Simulation summary

Compound & Symmetry & Functional & Cell volume per atom [Å³ per atom] \\
\hline
U3Co2Si7 & Cmmm & DFT (r2SCAN) & 16.4 \\